DFT results

Formula	System	Functional	Remark	Energy relative to the polar form [meV per 4-atom cell]
2D Si2SSe (SnS prototype), top Si+S, bottom Si+Se	displacement oriented along the diagonal, cell and atoms relaxed	DFT (PBEsol)	not checked against measurements; the gap closes away from the polar form, so it's sensitive to the k-mesh; the gap closes, so it's sensitive to the k-mesh	36.83